First-principles data

[vdW-DF3-opt2] Ag2IrY3(10-10) surface (No. 164), 12.8 Å film: work function = 3.58 eV
[HSE06] Sn2Al3RhLa3(10-10) surface (No. 189), 6.4 Å film: work function = 3.48 eV
[HSE06] indium monobismuthide (InBi) (No. 59), (010) surface plane, 14.1 Å film (remark: doubtful): DOS near EF (about ±0.2 eV) = 0.444 states/eV per atom
[HISS] AlIn2PSb2 (No. 156), Ga_In defect (site 3 of 4), 1 in 16: computed maximum bandgap in the neighbourhood of the Fermi energy = 0.511 eV, computed gap between the highest occupied and lowest unoccupied levels = 0.511 eV
[AM05] Mn3TaTi2(101) surface (No. 123), 11.3 Å film (remark: doubtful): DOS near EF (about ±0.2 eV) = 1.107 states/eV per atom
[vdW-DF2] V9Ta4 (No. 166), Cr_V defect (6-fold site), 1 in 36: DOS near EF (about ±0.4 eV) = 1.256 states/eV per atom
[GGA-PBEsol] Ni8Co4Fe (No. 12): net magnetization = 1.10 μ_B/atom
[HSE06] IrFeLaSi2(100) surface (No. 119), 6.1 Å film: computed bandgap energy = 0.00 eV